Simulation summary

Within r2SCAN+rVV10, SrAs4 [No. 92] is found to have a bulk modulus B of 34 GPa.
Within r2SCAN shifted to the HSE06 gap, lead zirconate titanate 50/50 [No. 146] is found to have a lowest photon energy with direct absorption coefficient α_dir ≥ 1 μm⁻¹ of 4.00 eV, a calculated E_onset − Eg of 0.09 eV, a lowest photon energy with direct absorption coefficient α_dir ≥ 10 μm⁻¹ of 4.52 eV, a direct-transition absorption coefficient α(589 nm) of 0.00 per μm and a maximum theoretical PV efficiency for a 0.5-micrometer-thick absorber (direct absorption only) of 0.0 %.
SrPtBi [No. 187] was studied in r2SCAN+rVV10, where its real dielectric function ε1(633 nm) equals 3.5 and its imaginary part of the dielectric function at 633 nm equals 7.2.
Within r2SCAN meta-GGA, SrLaMg2Ni [No. 123] is found to have an interband ε2 averaged over 800–2500 nm of 24.
Within r2SCAN meta-GGA, KPtUS3 [No. 63] is found to have a heat of formation of -1.39 eV per atom.
Within r2SCAN meta-GGA, Zr4NS5 [C2/m] is found to have a bulk modulus B of 82 GPa.
Within r2SCAN+rVV10, CaGa2Te4 [No. 82] is found to have a CBM effective mass of 0.46 mₑ.
Sr3CrN3 [No. 176] was studied in r2SCAN meta-GGA, where its Bader volume averaged over Sr sites equals 20.1 Å^3, its Bader volume averaged over Cr sites equals 14.8 Å^3 and its Bader volume averaged over N sites equals 18.3 Å^3.
Zn2Pd3O8 [C2/m] was studied in r2SCAN meta-GGA, where its hole eff. mass (5° from ab-plane normal) equals 1.8 mₑ, its hole effective mass at 5° from the a axis equals 4.9 mₑ and its hole eff. mass (b direction) equals 6.3 mₑ.
La2PdP2 [No. 194] was studied in r2SCAN meta-GGA, where its volume equals 23.9 Å³ per atom.
Within HSE06 hybrid DFT, CdSb2 [I4122] is found to have a calculated band gap of 0.41 eV.
Na2NiGaO4 [P2/m] was studied in r2SCAN+U, where its separation of the two highest valence bands in the VBM spin channel equals 0.43 eV and its absolute energy difference between the majority- and minority-spin VBMs equals 0.42 eV.